First-principles data

Within r2SCAN meta-GGA, an O atom (bonded to 2 In and 2 Zn; 2.74 Å from the defect) at an O vacancy holding two H (charge +2; as one H on metal and a hydroxyl; the missing O was bonded to 2 In and 2 Zn; nearest metals Zn at 1.9 Å, In at 2.2 Å, In at 2.2 Å, Zn at 2.6 Å and Zn at 3.5 Å) in amorphous oxide with a metal composition of In:Ga:Zn = 2:1:1 (remark: such values missed their lab check; a learned potential made the glass) is found to have a ¹⁷O quadrupolar coupling constant C_Q of 2.09 MHz and an electric field gradient asymmetry parameter of 0.74.
Within RPBE ΔSCF on r2SCAN+rVV10 geometries, a Cl atom (bonded to As; one of 3 alike) of gaseous arsenic trichloride (AsCl3) (isolated molecule) (remark: its lab check passed, but lacked some of these elements) is found to have a Cl 2p3/2 XPS binding energy on the vacuum scale with single-line experimental calibration of 205.93 eV and a Cl 2p3/2 core-level shift with respect to H-bound Cl in gaseous HCl of -1.46 eV.
Acetylacetone (enol) adsorbed on hydroxylated monoclinic ZrO2(-111), with 4.5 bridging OH per nm² (1.33 nm² cell) was studied in HSE06-D3(BJ)//r2SCAN+rVV10 (remark: not checked against measurements), where its molecular E_ads, negative for exothermic adsorption equals -1.25 eV.
Within binary-encounter-Bethe (BEB) theory on Hartree-Fock orbitals with an ωB97M-V threshold, gaseous nPrCOOH (name: butyric acid) (remark: not checked against measurements) is found to have a Maxwell-averaged electron ionisation rate coefficient ⟨σv⟩ at Te = 2 eV of 1.2e-16 m³/s, a Maxwell-averaged electron ionisation rate coefficient ⟨σv⟩ at Te = 3 eV of 1.3e-15 m³/s, a Maxwell-averaged electron ionisation rate coefficient ⟨σv⟩ at Te = 5 eV of 1.1e-14 m³/s and a Maxwell-averaged electron ionisation rate coefficient ⟨σv⟩ at Te = 10 eV of 6.8e-14 m³/s.
the isolated neutral Mg–Pb diatomic system (lowest electronic state found, relative to the separated-atom limit) was studied in scalar-relativistic LDA (remark: not checked against measurements), where its interaction energy at a separation of 0.25 Å equals 9291.8 eV, its interaction energy at a separation of 0.3 Å equals 5973.8 eV, its interaction energy at a separation of 0.35 Å equals 4035.0 eV, its interaction energy at a separation of 0.4 Å equals 2824.9 eV, its interaction energy at a separation of 0.45 Å equals 2021.7 eV and its interaction energy at a separation of 0.5 Å equals 1471.8 eV.
the gas-phase reaction Zr(iBu)(NMe2)3 → ZrH(NMe2)3 + Me2C=CH2 was studied in r2SCAN-D4//PBE0-D3(BJ) (remark: not checked against measurements), where its Δ‡H at 298 K (one step) equals 112.4 kJ mol⁻¹.
Within harmonic transition-state theory on RPBE//rev-vdW-DF2, the reaction Rh(cod)(Cp)* → Rh(Cp)* + cod* on Rh(111) precovered with 5.1 O per nm² (1.57 nm² cell, cod: 1,5-cyclooctadiene) (remark: DFT didn't follow the whole path; may be too fast, as any rise to the separated fragments isn't counted; the reactant is unbound in this method, so this means little) is found to have a log10(kf/s⁻¹) at 200 °C of -7.3, a log10(kf/s⁻¹) at 300 °C of -3.9 and a log10(kf/s⁻¹) at 400 °C of -1.4.
Within ωB97M-V//ωB97X-D3(BJ), Ga⁺ formation from Ga(PH3)⁺ via PH3 loss in the gas phase (remark: not checked against measurements) is found to have an E_diss at 0 K of 0.76 eV.
the gas-phase dissociative ionization e⁻ + SiH(OMe)3 → Si(OMe)3⁺ + H + 2 e⁻ was studied in ωB97M-V//ωB97X-D3(BJ) (remark: not checked against measurements), where its thermodynamic threshold (T = 0 K) equals 10.12 eV.
Within r2SCAN+rVV10, a Si atom (in C2H6ClSi; bonded to 2 C and Cl, and to O of the surface) of the adsorbed product of the step O-H* + SiMe3Cl → O-SiMe2Cl* + CH4 on non-crystalline SiO2 carrying 4.1 OH per nm² of surface (coverage = 0.69/nm2) (remark: one small patch, and a learned potential made the glass; the surface is metastable, as it has a lower form; the product may have lower forms) is found to have a d(Si–C) of 1.84 Å, a d(Si–Cl) of 2.10 Å, a Si–O bond length to the surface of 1.63 Å and a height h above the top non-H atom of the adsorbate-free slab of 0.5 Å.
An O atom (neighbours Zn at 1.95 Å (which has 5 O), Zn at 1.96 Å (4 O), Zn at 2.07 Å (4 O), In at 2.20 Å (4 O); 3.38 Å from the defect) at an O vacancy (charge 0; the missing O was bonded to 2 In and 2 Zn; nearest metals Zn at 1.7 Å, In at 1.7 Å, In at 2.3 Å, Zn at 3.0 Å and Ga at 3.5 Å) in amorphous oxide with a metal composition of In:Ga:Zn = 1:1:2 was studied in LAK on r2SCAN geometries (remark: such values missed their lab check; a learned potential made the glass; the structure isn't a minimum in HSE06; the sign means little, as η is near 1), where its ¹⁷O quadrupolar coupling constant C_Q equals 0.88 MHz and its electric field gradient asymmetry parameter equals 0.91.
polar o-Hf0.5Zr0.5O2 with 6.25% of the cations replaced by Ge ((111)-oriented film at +1% biaxial strain, single Hf15Zr15Ge2O64 special quasirandom structure, lowest unconstrained polarization-switching path found for 32 formula units) was studied in HSE06 on r2SCAN+rVV10 geometries (remark: the saddle is unconfirmed), where its calculated energy gap (at the transition state) equals 5.8 eV.
The reaction Mo(NtBu)2(NMe2)2 → Mo(NtBu)(NMe2)2* + NtBu* (Mo(NtBu)2(NMe2)2 = bis(tert-butylimido)bis(dimethylamido)molybdenum) at a full inhibitor layer of butanal (bound by butanal → C4H7O* + ½ H2; 4.0 per nm²), less one molecule per cell, on bare W(110) (1.48 nm² cell) was studied in rev-vdW-DF2//r2SCAN+rVV10 (remark: not checked against measurements; a product has no bond to the surface, and might desorb), where its ΔEr for forming the adsorbed products from the non-interacting reactants equals 0.38 eV.
Within GGA-PBEsol, a random distribution of interstitial oxygen in copper in Fm-3m, cubic (12.0 for every 100 atomic sites of the perfect crystal) is found to have a density ρ of 8.63 g/cm3 and a relative volume difference from the pristine crystal with the same number of sites (uncertain by 0.5 percentage points or more) of 11.4 %.
EtSH adsorbed on hydroxylated hexagonal La2O3(0001), with 10.0 OH per nm² (coverage 0.83 per nm², reacted: split into C2H5S (on La) and H (on O), 1 S-H bond opened) was studied in ωB97M-V//r2SCAN+rVV10 (remark: not checked against measurements; one of several forms of this termination; the surface is metastable, as it has a lower form; other products may be lower), where its reactive adsorption energy from the gas (negative if exothermic) equals -1.09 eV.
Within ωB97M-V//ωB97X-D3(BJ), the gas-phase dissociative electron attachment e⁻ + WO2Et2 → W(O)Et2 + O⁻ (remark: not checked against measurements; a ground state's spin is unsure) is found to have a thermodynamic threshold (T = 0 K) of 6.07 eV.